Cu4MnTe2Se2 (space group C2)
functional: DFT-HSE06
magnetic moment per atom: 0.4 μB per atom

LaIrPtGa2 (space group Cmme), tin on the gallium site (5-fold site), 1-in-12 replacement
functional: DFT-HSE06
near-Fermi-level density of states (DOS, window half-width ≈ 0.4 eV): 0.429 states/eV per atom